Simulation summary

free-standing HfO2 slab (parent phase: tetragonal P42/nmc, orientation: (112), cation layers: 8), top and bottom surfaces each with 3 H2O added per 36 Å², Miller indices of the 3.6 × 3.6 × 5.2 Å cell; r2SCAN on r2SCAN+rVV10 geometries (remark: not checked against measurements; it may have no barrier to the lower form; some molecules are loosely bound and turn easily; sensitive to the arrangement of H; only metastable); abs(E_vac(top face) − E_vac(bottom face)): 0.00 eV